Simulation summary

formula	system	method	displacement angle θ from the c axis (defect Be with the longer nearest-N distance) [deg]
alpha-GaN	Be$_{\mathrm{i}}$-Be$_{\mathrm{Ga}}$ complex, charge +1, Cs symmetry, local vibrational mode: the 10th highest of 10, shared by the defect's Be and Be, in a phonon gap	r²SCAN	90